| crystal | symmetry | case | method | remark | result | measured |
|---|---|---|---|---|---|---|
| TaO2I | Imm2 | - | derived from perturbation theory for the dielectric response (r²SCAN) | - | largest principal refractive index 2.61; largest principal Born effective charge of Ta 9.97 e | - |
| Rb-Bi compound RbBi | Pmma | - | DFT-r2SCAN | - | integrated solar absorptance A_sol of an optically flat surface 62 %; plasmonic quality factor −ε1/ε2 at 1550 nm 0.00; spectral reflectance at 1550 nm 25 %; reflectivity difference ΔR between polarisations at λ = 1550 nm 32 points; intermediate principal plasma energy normalized to the largest 0.69 | - |
| Pr2O2Te | I4/mmm | - | DFT-r2SCAN | 4f moments left out | total magnetic moment per atom 0.0 μB/atom | - |
| chalcopyrite AgGaSe2 | I-42d | - | an independent-particle absorption spectrum (r²SCAN+rVV10, shifted to HSE06's gap) | - | Δn at 589 nm 0.142; 589 nm refractive index 2.97; computed absorption onset offset E_onset − Eg 0.15 eV | size of the birefringence 0.033 (single crystal, negative uniaxial), refractive index 2.57 (chalcopyrite) |
| half-Heusler MgCuBi | F-43m | pair: Cu Mg | a learned potential | - | lowest two-atom swap energy from a machine-learned potential 1.86 eV; ML-potential energy of the most stable other small-cell ordering relative to this one 173 meV atom⁻¹ | - |
| barium palladium phosphide BaPd3P | P4/nmm | - | DFT-r2SCAN | - | total magnetic moment per atom 0.0 μB/atom | - |
| radium barium zinc nitride RaBaZnN2 | C2/m | - | HSE06 with spin-orbit coupling where it matters | - | electron effective mass 0.86 m_0 | - |
| CuTeI | P21/c | - | r²SCAN+rVV10, averaged at 300 K | - | average hole effective mass 1.32 m_0 | - |